Relaxed structures from a DFT study of P on Si's site at the Si core of the basal 90° Shockley partial in SiC (P63mc)

They can include metastable forms and reference structures, such as a clean host or a free molecule. Learned potentials proposed many of the starting structures, and made any amorphous part.

The defect in the dipole's cell (C448PSi447, charge +1), relaxed in r2SCAN:
896
Lattice="19.5304 -20.1947 -1.4829 17.7455 20.1947 1.5496 0 0 12.3107" pbc="T T T"
C 7.011 -2.98 -0.085
Si 5.333 -2.254 -0.105
C 19.101 -17.97 -0.037
Si 20.901 -17.346 -0.037
C 20.983 -15.451 -0.012
C 15.687 -15.425 -0.016
Si 17.464 -14.801 -0.01
Si 22.776 -14.827 -0.005
C 17.498 -12.908 0.012
C 22.814 -12.921 0.022
Si 15.737 -12.275 0.014
Si 21.042 -12.287 0.02
Si 26.389 -12.315 0.045
C 10.427 -10.419 0.023
C 15.736 -10.396 0.033
C 21.052 -10.39 0.04
Si 13.964 -9.778 0.033
Si 19.273 -9.76 0.041
Si 24.619 -9.748 0.049
C 8.648 -7.953 0.006
Si 10.42 -7.356 0.038
C 31.813 -5.317 0.026
Si 6.935 -4.852 -0.033
Si 28.181 -4.58 0.035
C 33.735 -2.812 -0.01
C 28.17 -2.602 0
Si 31.969 -2.152 -0.025
C 26.399 -10.396 0.052
C 13.941 -7.9 0.052
C 19.25 -7.863 0.061
C 24.616 -7.83 0.065
C 29.973 -7.824 0.051
Si 15.696 -7.258 0.061
Si 21.022 -7.231 0.067
Si 26.399 -7.18 0.066
C 10.412 -5.508 0.062
C 15.644 -5.375 0.086
C 20.968 -5.338 0.089
C 26.384 -5.255 0.08
Si 12.139 -4.819 0.086
Si 17.392 -4.728 0.092
Si 22.737 -4.694 0.096
C 12.084 -2.934 0.134
C 17.277 -2.835 0.116
C 22.621 -2.797 0.126
Si 15.48 -2.219 0.126
Si 20.79 -2.19 0.12
Si 26.231 -2.089 0.132
C 20.576 -0.304 0.14
Si 18.767 0.321 0.131
Si 10.32 -2.408 0.157
C 15.255 -0.334 0.154
Si 13.427 0.278 0.2
Si 24.06 0.352 0.196
C 25.847 -0.224 0.3
C 9.897 -0.574 0.453
C 8.309 -0.559 1.1
C 29.617 -0.194 1.3
C 4.437 -2.876 1.446
Si 7.89 -2.391 1.441
Si 2.713 -2.214 1.449
C 2.931 -0.318 1.409
Si 4.759 0.293 1.363
Si 31.414 0.384 1.423
C 4.938 2.184 1.428
Si 6.778 2.767 1.437
Si 18.245 -17.333 1.505
C 23.656 -15.471 1.53
C 18.327 -15.441 1.526
Si 14.835 -14.775 1.527
Si 20.111 -14.812 1.531
C 14.856 -12.894 1.549
Si 7.766 -7.349 1.538
C 7.78 -5.495 1.521
C 30.998 -2.758 1.528
Si 34.67 -2.186 1.523
Si 29.21 -2.056 1.499
C 34.879 -0.291 1.486
Si 36.684 0.333 1.498
C 31.582 2.274 1.498
Si 33.361 2.882 1.51
Si 28.179 3.031 1.515
C 6.82 4.676 1.493
C 28.18 4.871 1.542
Si 29.955 5.456 1.539
Si 10.429 10.438 1.543
C 15.8 12.31 1.529
C 21.1 12.282 1.534
Si 17.584 12.932 1.527
Si 22.871 12.888 1.535
Si 12.242 12.974 1.528
C 17.644 14.824 1.504
C 22.909 14.763 1.51
Si 14.1 15.484 1.501
Si 19.435 15.452 1.499
C 19.554 17.349 1.467
Si 17.811 17.995 1.468
C 20.15 -12.913 1.554
C 25.488 -12.945 1.577
Si 13.093 -12.269 1.551
Si 18.383 -12.283 1.555
Si 23.712 -12.295 1.567
C 13.088 -10.405 1.568
C 18.388 -10.394 1.575
C 23.725 -10.389 1.583
Si 11.314 -9.806 1.566
Si 16.614 -9.764 1.576
Si 21.942 -9.755 1.583
Si 27.291 -9.748 1.594
C 11.302 -7.946 1.577
C 16.588 -7.875 1.597
C 21.928 -7.85 1.602
C 27.296 -7.818 1.601
Si 13.054 -7.297 1.593
Si 18.352 -7.243 1.603
Si 23.707 -7.211 1.607
Si 29.08 -7.173 1.589
C 13.019 -5.425 1.62
C 18.295 -5.355 1.626
C 23.665 -5.309 1.628
C 29.093 -5.235 1.576
Si 9.542 -4.917 1.602
Si 14.752 -4.752 1.63
Si 20.053 -4.715 1.632
Si 30.925 -4.661 1.562
Si 25.445 -4.649 1.631
C 10.511 2.085 1.649
C 21.263 2.228 1.638
C 26.407 2.414 1.585
Si 12.304 2.769 1.648
Si 17.7 2.837 1.641
C 12.237 4.672 1.605
C 17.615 4.726 1.612
C 22.92 4.762 1.612
Si 8.627 5.287 1.561
Si 14.02 5.332 1.604
Si 19.376 5.367 1.608
Si 24.655 5.429 1.613
C 8.636 7.22 1.555
C 13.992 7.239 1.579
C 19.34 7.258 1.584
C 24.647 7.29 1.573
C 29.953 7.321 1.558
Si 12.203 7.864 1.57
Si 17.556 7.881 1.579
Si 22.867 7.895 1.579
Si 28.18 7.921 1.564
C 12.206 9.778 1.55
C 17.551 9.771 1.557
C 22.858 9.763 1.563
Si 15.775 10.408 1.551
Si 21.088 10.397 1.556
Si 26.397 10.381 1.566
C 9.558 -3.087 1.667
C 14.652 -2.86 1.663
C 19.934 -2.821 1.656
C 25.352 -2.745 1.667
Si 12.867 -2.261 1.683
Si 18.124 -2.203 1.657
Si 23.488 -2.16 1.668
C 17.92 -0.317 1.671
C 23.223 -0.271 1.718
Si 16.105 0.308 1.684
Si 21.417 0.335 1.681
C 15.94 2.202 1.651
Si 22.987 2.888 1.661
C 12.578 -0.378 1.765
Si 10.705 0.185 1.893
Si 26.622 0.54 1.87
Si 7.492 0.207 2.747
Si 28.832 0.553 2.797
C 5.62 -0.36 2.873
C 19.101 -17.97 3.041
Si 20.901 -17.346 3.041
Si 6.935 -4.852 3.045
C 7.011 -2.98 2.993
Si 5.333 -2.254 2.973
C 32.235 -0.263 2.975
Si 2.074 0.321 2.957
Si 34.037 0.349 3.02
C 7.685 2.105 2.967
C 2.24 2.213 2.98
C 34.202 2.239 3.047
C 28.993 2.399 3.037
Si 4.056 2.826 2.975
Si 30.765 2.946 3.042
Si 5.93 5.332 3.034
C 14.976 14.841 3.044
C 20.289 14.807 3.043
Si 22.07 15.422 3.04
Si 16.779 15.465 3.039
C 16.895 17.363 3.012
C 20.983 -15.451 3.066
C 15.687 -15.425 3.062
Si 17.463 -14.801 3.068
Si 22.776 -14.827 3.073
C 17.498 -12.908 3.09
C 22.814 -12.921 3.1
Si 15.737 -12.275 3.092
Si 21.042 -12.286 3.098
Si 26.389 -12.315 3.123
C 10.428 -10.416 3.102
C 15.735 -10.396 3.111
C 21.052 -10.39 3.118
C 26.399 -10.396 3.129
Si 13.964 -9.778 3.111
Si 19.273 -9.76 3.119
Si 24.619 -9.748 3.127
C 8.647 -7.953 3.083
C 13.941 -7.9 3.13
C 19.25 -7.863 3.139
C 24.616 -7.829 3.143
C 29.973 -7.824 3.129
Si 10.42 -7.356 3.116
Si 15.696 -7.258 3.139
Si 21.022 -7.231 3.144
Si 26.399 -7.179 3.144
C 10.412 -5.508 3.14
C 31.812 -5.316 3.104
Si 28.179 -4.578 3.113
C 33.735 -2.811 3.068
C 28.168 -2.6 3.077
Si 31.968 -2.151 3.053
Si 9.545 2.692 3.139
C 9.528 4.626 3.118
C 14.936 4.71 3.149
C 25.548 4.832 3.139
C 30.81 4.817 3.072
Si 11.32 5.296 3.134
Si 16.708 5.354 3.146
Si 27.304 5.471 3.095
C 11.31 7.22 3.111
C 16.672 7.252 3.121
C 21.997 7.268 3.122
C 27.295 7.326 3.101
Si 9.53 7.865 3.095
Si 14.883 7.873 3.115
Si 20.218 7.886 3.119
Si 25.522 7.913 3.114
C 9.537 9.789 3.083
C 14.882 9.772 3.093
C 20.208 9.767 3.098
C 25.51 9.77 3.105
Si 13.104 10.416 3.087
Si 18.437 10.405 3.092
Si 23.737 10.387 3.099
C 13.126 12.329 3.069
C 18.458 12.299 3.069
C 23.739 12.258 3.079
Si 14.92 12.944 3.065
Si 20.234 12.919 3.068
C 15.644 -5.375 3.164
C 20.969 -5.337 3.166
C 26.383 -5.255 3.158
Si 12.139 -4.819 3.163
Si 17.392 -4.728 3.17
Si 22.737 -4.693 3.173
C 12.084 -2.934 3.211
C 17.277 -2.835 3.194
C 22.622 -2.795 3.202
Si 10.32 -2.408 3.235
Si 15.48 -2.219 3.204
Si 20.792 -2.188 3.198
Si 26.229 -2.078 3.207
C 15.256 -0.334 3.231
C 20.579 -0.302 3.216
Si 18.769 0.322 3.207
C 13.247 2.17 3.2
C 18.611 2.215 3.181
C 23.867 2.261 3.191
Si 15.019 2.818 3.184
Si 20.359 2.852 3.18
Si 25.558 2.98 3.18
C 20.277 4.737 3.151
Si 22.025 5.386 3.151
Si 13.427 0.278 3.277
Si 24.047 0.368 3.276
C 25.845 -0.211 3.372
C 9.897 -0.574 3.531
C 8.31 -0.559 4.178
C 29.612 -0.19 4.373
Si 4.76 0.293 4.44
C 4.437 -2.876 4.524
Si 7.89 -2.391 4.519
Si 2.713 -2.214 4.526
C 2.931 -0.318 4.487
Si 31.409 0.386 4.498
C 4.938 2.183 4.505
Si 6.778 2.767 4.515
C 19.554 17.349 4.545
Si 17.811 17.995 4.546
C 18.006 19.891 4.519
Si 18.243 -17.333 4.582
C 23.656 -15.471 4.608
C 18.326 -15.441 4.603
Si 14.834 -14.776 4.605
Si 20.11 -14.812 4.608
C 14.856 -12.894 4.627
C 20.15 -12.913 4.632
Si 13.093 -12.27 4.629
Si 18.383 -12.283 4.633
Si 23.712 -12.295 4.644
C 13.087 -10.406 4.646
Si 11.314 -9.805 4.644
Si 7.766 -7.35 4.616
C 7.78 -5.495 4.599
Si 30.924 -4.66 4.64
C 30.996 -2.757 4.605
Si 34.67 -2.186 4.6
Si 29.208 -2.052 4.575
C 34.879 -0.291 4.564
Si 36.684 0.333 4.575
C 31.578 2.276 4.573
Si 33.358 2.882 4.587
Si 28.166 3.025 4.605
C 6.82 4.676 4.571
C 28.179 4.87 4.62
Si 8.627 5.287 4.639
Si 29.951 5.454 4.617
C 8.636 7.22 4.633
C 29.954 7.321 4.637
Si 12.203 7.864 4.647
Si 28.182 7.924 4.642
C 12.206 9.778 4.628
C 17.551 9.771 4.635
C 22.856 9.766 4.64
Si 10.429 10.438 4.621
Si 15.775 10.408 4.628
Si 21.088 10.398 4.634
Si 26.397 10.381 4.644
C 15.8 12.31 4.607
C 21.1 12.283 4.611
Si 17.584 12.932 4.604
Si 22.871 12.888 4.612
Si 12.242 12.974 4.605
C 17.644 14.824 4.582
C 22.909 14.763 4.588
Si 14.1 15.485 4.579
Si 19.435 15.452 4.577
C 25.488 -12.945 4.654
C 18.388 -10.394 4.653
C 23.725 -10.388 4.661
Si 16.614 -9.764 4.654
Si 21.942 -9.755 4.661
Si 27.291 -9.747 4.672
C 11.302 -7.945 4.655
C 16.588 -7.875 4.675
C 21.928 -7.849 4.68
C 27.296 -7.817 4.679
Si 13.054 -7.297 4.671
Si 18.352 -7.243 4.681
Si 23.707 -7.209 4.685
Si 29.08 -7.172 4.667
C 13.019 -5.425 4.698
C 18.295 -5.354 4.704
C 23.666 -5.307 4.705
C 29.092 -5.234 4.653
Si 9.542 -4.917 4.68
Si 14.752 -4.752 4.708
Si 20.053 -4.714 4.71
Si 25.446 -4.645 4.708
C 9.558 -3.088 4.745
C 14.652 -2.86 4.741
C 19.935 -2.82 4.734
C 25.353 -2.74 4.744
Si 18.125 -2.202 4.734
Si 23.487 -2.158 4.747
C 17.922 -0.316 4.748
C 10.511 2.085 4.727
C 15.941 2.202 4.728
C 21.251 2.229 4.724
C 26.431 2.389 4.707
Si 12.304 2.769 4.726
Si 17.702 2.837 4.718
Si 22.983 2.879 4.728
C 12.237 4.672 4.682
C 17.616 4.726 4.689
C 22.922 4.761 4.689
Si 14.02 5.331 4.682
Si 19.377 5.366 4.686
Si 24.661 5.435 4.68
C 13.992 7.239 4.657
C 19.34 7.257 4.661
C 24.643 7.301 4.656
Si 17.557 7.88 4.656
Si 22.868 7.898 4.658
Si 12.867 -2.261 4.76
C 12.578 -0.378 4.843
C 23.22 -0.277 4.798
Si 16.106 0.309 4.761
Si 21.417 0.337 4.76
Si 10.705 0.185 4.971
Si 26.624 0.543 4.962
Si 7.492 0.207 5.824
Si 28.832 0.548 5.883
C 5.62 -0.36 5.951
Si 2.074 0.321 6.034
C 7.685 2.105 6.044
C 19.101 -17.97 6.118
Si 20.901 -17.346 6.118
C 20.983 -15.451 6.143
C 15.687 -15.425 6.14
Si 17.463 -14.801 6.146
Si 6.935 -4.852 6.122
C 7.011 -2.98 6.071
C 33.734 -2.811 6.145
Si 5.333 -2.253 6.051
Si 31.967 -2.15 6.13
C 32.233 -0.262 6.051
Si 34.035 0.349 6.097
C 2.24 2.213 6.057
C 34.199 2.24 6.124
C 29.003 2.395 6.121
Si 4.056 2.826 6.052
Si 30.765 2.945 6.122
C 30.81 4.816 6.15
Si 5.93 5.332 6.111
C 13.127 12.329 6.147
C 18.458 12.299 6.147
Si 14.92 12.944 6.142
Si 20.234 12.919 6.145
C 14.976 14.841 6.121
C 20.289 14.807 6.121
Si 22.07 15.423 6.118
Si 16.779 15.465 6.117
C 16.895 17.363 6.09
Si 22.776 -14.827 6.15
C 17.498 -12.908 6.168
C 22.814 -12.921 6.177
Si 15.737 -12.275 6.169
Si 21.042 -12.286 6.175
Si 26.389 -12.315 6.201
C 10.428 -10.416 6.18
C 15.735 -10.397 6.189
C 21.052 -10.39 6.195
C 26.399 -10.396 6.207
Si 13.964 -9.778 6.189
Si 19.273 -9.76 6.196
Si 24.619 -9.748 6.205
C 8.647 -7.953 6.162
C 13.941 -7.9 6.208
C 19.25 -7.863 6.216
C 24.615 -7.829 6.22
C 29.973 -7.824 6.206
Si 10.42 -7.356 6.194
Si 15.696 -7.258 6.217
Si 21.022 -7.231 6.222
Si 26.399 -7.178 6.221
C 10.412 -5.508 6.218
C 15.644 -5.375 6.242
C 20.969 -5.337 6.244
C 26.383 -5.253 6.236
C 31.812 -5.316 6.181
Si 12.139 -4.819 6.241
Si 17.392 -4.728 6.247
Si 28.18 -4.576 6.191
C 28.168 -2.599 6.155
Si 9.545 2.692 6.217
C 9.528 4.626 6.196
C 14.936 4.71 6.227
C 20.276 4.737 6.229
C 25.547 4.831 6.215
Si 11.32 5.296 6.211
Si 16.709 5.353 6.223
Si 22.027 5.385 6.224
Si 27.302 5.47 6.17
C 11.31 7.22 6.188
C 16.672 7.252 6.199
C 21.996 7.268 6.2
C 27.295 7.327 6.178
Si 9.53 7.865 6.172
Si 14.884 7.873 6.192
Si 20.218 7.885 6.197
Si 25.521 7.916 6.191
C 9.537 9.789 6.161
C 14.882 9.772 6.171
C 20.207 9.767 6.176
C 25.511 9.773 6.184
Si 13.104 10.416 6.164
Si 18.437 10.405 6.17
Si 23.737 10.388 6.177
C 23.739 12.259 6.157
Si 22.737 -4.693 6.251
C 12.084 -2.934 6.289
C 17.278 -2.835 6.272
C 22.622 -2.797 6.281
Si 10.32 -2.408 6.312
Si 15.481 -2.219 6.281
Si 20.792 -2.188 6.276
Si 26.228 -2.076 6.287
C 15.256 -0.334 6.309
C 20.577 -0.303 6.295
Si 18.769 0.322 6.286
C 13.247 2.17 6.278
C 18.607 2.215 6.262
C 23.868 2.261 6.269
Si 15.021 2.818 6.262
Si 20.354 2.852 6.258
Si 25.567 2.972 6.254
Si 13.427 0.278 6.355
Si 24.045 0.369 6.352
C 25.84 -0.217 6.456
C 9.897 -0.574 6.608
C 8.309 -0.559 7.255
C 29.619 -0.193 7.456
Si 4.76 0.293 7.518
C 4.437 -2.876 7.602
Si 7.89 -2.391 7.597
Si 2.713 -2.214 7.604
C 2.931 -0.318 7.564
C 34.878 -0.291 7.64
Si 31.412 0.385 7.578
C 4.938 2.184 7.583
Si 6.778 2.767 7.592
C 6.82 4.676 7.649
C 19.554 17.349 7.623
Si 17.811 17.995 7.623
C 18.006 19.891 7.596
Si 18.245 -17.333 7.659
C 23.656 -15.471 7.685
C 18.327 -15.441 7.681
Si 14.834 -14.777 7.682
Si 20.111 -14.812 7.686
C 14.855 -12.895 7.705
C 20.15 -12.913 7.71
C 25.488 -12.945 7.732
Si 13.093 -12.27 7.706
Si 18.383 -12.283 7.711
Si 23.712 -12.295 7.722
C 13.087 -10.406 7.724
C 18.388 -10.394 7.731
C 23.725 -10.388 7.739
Si 11.314 -9.806 7.722
Si 16.614 -9.764 7.732
Si 21.942 -9.754 7.739
Si 27.291 -9.747 7.749
C 11.302 -7.946 7.733
Si 7.766 -7.349 7.694
Si 13.054 -7.297 7.749
Si 29.08 -7.172 7.744
C 7.78 -5.495 7.676
C 29.092 -5.234 7.731
Si 30.925 -4.661 7.717
C 30.998 -2.758 7.683
Si 34.67 -2.186 7.678
Si 29.21 -2.053 7.653
Si 36.684 0.333 7.653
C 31.577 2.275 7.655
Si 33.357 2.882 7.666
Si 28.164 3.023 7.682
C 28.178 4.868 7.697
Si 8.626 5.287 7.716
Si 24.661 5.435 7.749
Si 29.95 5.453 7.693
C 8.636 7.22 7.71
C 13.992 7.239 7.734
C 19.34 7.258 7.739
C 24.643 7.301 7.734
C 29.954 7.32 7.714
Si 12.203 7.864 7.725
Si 17.557 7.88 7.734
Si 22.868 7.898 7.735
Si 28.182 7.924 7.717
C 12.206 9.778 7.706
C 17.551 9.771 7.712
C 22.856 9.766 7.718
Si 10.429 10.438 7.699
Si 15.775 10.408 7.706
Si 21.088 10.398 7.711
Si 26.397 10.381 7.722
C 15.8 12.31 7.685
C 21.1 12.283 7.689
Si 17.584 12.932 7.682
Si 22.871 12.888 7.69
Si 12.242 12.974 7.683
C 17.644 14.824 7.66
C 22.909 14.763 7.666
Si 14.099 15.485 7.657
Si 19.435 15.452 7.655
C 16.588 -7.875 7.752
C 21.928 -7.849 7.758
C 27.296 -7.817 7.756
Si 18.352 -7.243 7.758
Si 23.707 -7.209 7.763
C 13.019 -5.425 7.776
C 18.295 -5.354 7.782
C 23.666 -5.307 7.784
Si 9.542 -4.917 7.758
Si 14.752 -4.752 7.785
Si 20.053 -4.714 7.787
Si 25.446 -4.645 7.786
C 9.557 -3.087 7.822
C 14.652 -2.86 7.818
C 19.935 -2.82 7.812
C 25.353 -2.74 7.825
Si 12.867 -2.26 7.838
Si 18.125 -2.202 7.812
Si 23.487 -2.157 7.825
C 17.922 -0.316 7.827
Si 16.106 0.309 7.839
Si 21.416 0.338 7.838
C 10.511 2.085 7.804
C 15.941 2.202 7.807
C 21.25 2.23 7.803
C 26.429 2.389 7.805
Si 12.304 2.769 7.803
Si 17.702 2.837 7.797
Si 22.983 2.879 7.797
C 12.237 4.672 7.76
C 17.616 4.726 7.768
C 22.921 4.761 7.766
Si 14.02 5.331 7.759
Si 19.377 5.366 7.763
C 12.578 -0.378 7.92
C 23.219 -0.277 7.878
Si 10.705 0.185 8.048
Si 26.625 0.541 8.036
Si 7.492 0.207 8.902
C 5.62 -0.36 9.029
Si 28.832 0.541 8.961
C 7.011 -2.98 9.148
Si 5.333 -2.253 9.128
C 32.236 -0.263 9.13
Si 2.073 0.321 9.112
C 7.685 2.105 9.122
C 2.24 2.213 9.135
Si 4.056 2.826 9.13
C 19.101 -17.97 9.196
Si 20.901 -17.346 9.196
C 20.983 -15.451 9.221
C 15.687 -15.425 9.217
Si 17.464 -14.801 9.223
Si 22.776 -14.827 9.228
C 17.498 -12.908 9.245
Si 15.737 -12.275 9.247
C 8.648 -7.953 9.239
Si 6.935 -4.852 9.2
C 33.735 -2.812 9.223
C 28.169 -2.599 9.234
Si 31.969 -2.152 9.207
Si 34.037 0.348 9.175
C 34.203 2.239 9.201
C 28.991 2.391 9.206
Si 30.762 2.942 9.203
C 30.809 4.815 9.228
Si 5.93 5.332 9.189
Si 27.303 5.47 9.243
Si 9.53 7.865 9.25
C 9.537 9.789 9.238
C 14.882 9.772 9.248
Si 13.104 10.416 9.242
Si 18.437 10.405 9.247
C 13.126 12.329 9.224
C 18.458 12.299 9.225
C 23.739 12.258 9.235
Si 14.92 12.944 9.22
Si 20.234 12.919 9.223
C 14.976 14.841 9.199
C 20.289 14.807 9.199
Si 22.07 15.423 9.196
Si 16.779 15.465 9.194
C 16.895 17.363 9.168
C 22.814 -12.921 9.255
Si 21.042 -12.286 9.253
Si 26.389 -12.315 9.278
C 10.427 -10.419 9.259
C 15.736 -10.397 9.266
C 21.052 -10.39 9.273
C 26.399 -10.396 9.285
Si 13.964 -9.778 9.266
Si 19.273 -9.76 9.274
Si 24.619 -9.748 9.282
C 13.941 -7.9 9.285
C 19.251 -7.863 9.294
C 24.616 -7.829 9.298
C 29.973 -7.824 9.284
Si 10.42 -7.356 9.271
Si 15.697 -7.258 9.294
Si 21.022 -7.231 9.3
Si 26.399 -7.179 9.299
C 10.412 -5.508 9.295
C 15.644 -5.375 9.319
C 20.969 -5.337 9.322
C 26.384 -5.254 9.313
C 31.813 -5.317 9.259
Si 12.139 -4.819 9.319
Si 17.392 -4.728 9.325
Si 22.737 -4.693 9.329
Si 28.18 -4.578 9.268
C 17.277 -2.835 9.349
C 18.611 2.215 9.342
C 23.866 2.262 9.346
Si 9.545 2.692 9.294
Si 15.019 2.818 9.34
Si 20.359 2.852 9.337
Si 25.556 2.979 9.328
C 9.528 4.626 9.274
C 14.936 4.71 9.305
C 20.277 4.737 9.308
C 25.546 4.832 9.292
Si 11.32 5.296 9.289
Si 16.708 5.354 9.301
Si 22.026 5.386 9.297
C 11.31 7.22 9.266
C 16.671 7.252 9.276
C 21.997 7.268 9.278
C 27.295 7.325 9.255
Si 14.883 7.873 9.27
Si 20.218 7.886 9.275
Si 25.521 7.913 9.268
C 20.208 9.767 9.254
C 25.51 9.77 9.263
Si 23.737 10.387 9.254
C 12.084 -2.934 9.367
C 22.622 -2.795 9.36
Si 10.32 -2.408 9.39
Si 15.48 -2.219 9.359
Si 20.791 -2.188 9.354
Si 26.23 -2.076 9.366
C 15.256 -0.334 9.387
C 20.578 -0.302 9.374
Si 13.427 0.278 9.432
Si 18.768 0.322 9.364
Si 24.045 0.369 9.428
C 13.246 2.17 9.355
C 25.842 -0.208 9.537
C 9.897 -0.574 9.686
C 8.309 -0.559 10.333
C 29.621 -0.196 10.534
C 2.931 -0.318 10.642
Si 4.759 0.293 10.596
Si 18.245 -17.333 10.737
C 4.437 -2.876 10.679
Si 7.89 -2.391 10.674
Si 2.713 -2.214 10.682
Si 29.212 -2.056 10.732
C 34.879 -0.292 10.719
Si 36.684 0.333 10.731
Si 31.415 0.383 10.655
C 4.938 2.184 10.661
C 31.583 2.273 10.73
Si 6.778 2.768 10.67
Si 33.361 2.882 10.742
C 6.82 4.676 10.726
C 17.644 14.824 10.737
C 22.909 14.763 10.744
Si 14.1 15.484 10.734
Si 19.435 15.452 10.732
C 19.554 17.349 10.7
Si 17.811 17.995 10.701
C 18.006 19.891 10.674
C 23.656 -15.471 10.763
C 18.327 -15.441 10.758
Si 14.836 -14.775 10.76
Si 20.111 -14.812 10.763
C 14.856 -12.894 10.782
C 20.151 -12.913 10.787
C 25.488 -12.945 10.809
Si 13.093 -12.269 10.784
Si 18.384 -12.282 10.788
Si 23.712 -12.295 10.8
C 13.088 -10.405 10.801
C 18.388 -10.394 10.808
C 23.725 -10.388 10.816
Si 11.314 -9.806 10.799
Si 16.614 -9.764 10.809
Si 21.942 -9.755 10.816
Si 27.291 -9.748 10.827
C 11.302 -7.946 10.81
C 16.588 -7.875 10.83
C 21.928 -7.85 10.835
C 27.296 -7.818 10.834
Si 7.767 -7.349 10.771
Si 13.054 -7.297 10.826
Si 18.352 -7.243 10.836
Si 23.707 -7.21 10.84
Si 29.08 -7.172 10.822
C 7.779 -5.495 10.754
C 29.093 -5.235 10.809
Si 9.542 -4.917 10.835
Si 30.925 -4.662 10.795
C 30.999 -2.76 10.761
Si 34.67 -2.186 10.756
Si 28.172 3.029 10.767
C 12.237 4.672 10.838
C 17.615 4.726 10.845
C 22.92 4.763 10.845
C 28.177 4.868 10.774
Si 8.627 5.287 10.794
Si 14.02 5.332 10.837
Si 19.376 5.367 10.841
Si 24.655 5.428 10.817
Si 29.954 5.454 10.771
C 8.636 7.22 10.788
C 13.992 7.239 10.812
C 19.34 7.258 10.817
C 24.647 7.29 10.818
C 29.952 7.319 10.793
Si 12.203 7.864 10.803
Si 17.556 7.881 10.812
Si 22.867 7.894 10.814
Si 28.18 7.921 10.795
C 12.206 9.778 10.783
C 17.551 9.771 10.79
C 22.858 9.763 10.796
Si 10.429 10.438 10.776
Si 15.775 10.408 10.784
Si 21.088 10.397 10.789
Si 26.397 10.381 10.799
C 15.8 12.31 10.762
C 21.1 12.282 10.767
Si 17.584 12.932 10.76
Si 22.871 12.888 10.768
Si 12.242 12.974 10.76
C 13.019 -5.425 10.853
C 18.295 -5.355 10.859
C 23.666 -5.308 10.861
Si 14.752 -4.752 10.863
Si 20.053 -4.715 10.865
Si 25.446 -4.648 10.863
C 9.557 -3.087 10.9
C 14.652 -2.86 10.896
C 19.934 -2.82 10.889
C 25.353 -2.743 10.901
Si 12.867 -2.261 10.915
Si 18.124 -2.202 10.89
Si 23.487 -2.159 10.904
C 17.92 -0.316 10.904
Si 16.105 0.308 10.917
Si 21.416 0.335 10.918
C 10.511 2.085 10.882
C 15.94 2.202 10.884
C 21.262 2.229 10.889
C 26.397 2.411 10.93
Si 12.304 2.769 10.881
Si 17.7 2.838 10.875
Si 22.986 2.889 10.864
C 12.578 -0.378 10.998
C 23.221 -0.27 10.958
Si 10.705 0.185 11.126
Si 26.626 0.533 11.119
Si 7.492 0.207 11.98
Si 28.84 0.546 12.034
C 5.62 -0.36 12.106
C 32.236 -0.263 12.208
Si 2.074 0.321 12.19
C 7.685 2.105 12.2
C 2.24 2.213 12.213
Si 4.056 2.826 12.208
C 16.895 17.363 12.245
Si 34.038 0.348 12.253
C 34.203 2.239 12.279
C 29.008 2.394 12.275
Si 30.774 2.944 12.276
C 30.811 4.816 12.305
Si 5.93 5.332 12.266
Si 27.316 5.463 12.325
C 11.31 7.22 12.344
C 27.287 7.316 12.333
Si 9.53 7.865 12.328
Si 14.883 7.873 12.348
Si 25.519 7.917 12.346
C 9.537 9.789 12.316
C 14.882 9.772 12.326
C 20.208 9.767 12.332
C 25.511 9.771 12.339
Si 13.104 10.416 12.32
Si 18.437 10.404 12.325
Si 23.737 10.387 12.332
C 13.126 12.329 12.302
C 18.458 12.299 12.302
C 23.739 12.258 12.312
Si 14.92 12.944 12.298
Si 20.234 12.918 12.301
C 14.976 14.841 12.277
C 20.289 14.807 12.277
Si 22.07 15.422 12.273
Si 16.779 15.465 12.272
C 13.246 2.17 12.433
C 18.609 2.215 12.417
C 23.928 2.289 12.424
Si 9.544 2.692 12.372
Si 15.019 2.818 12.418
Si 20.355 2.854 12.414
P 25.568 2.975 12.411
C 9.528 4.626 12.351
C 14.936 4.71 12.382
C 20.276 4.737 12.385
C 25.545 4.772 12.375
Si 11.32 5.296 12.366
Si 16.708 5.354 12.379
Si 22.024 5.386 12.38
C 16.671 7.252 12.354
C 21.995 7.266 12.356
Si 20.216 7.886 12.352
C 18.006 19.891 13.752
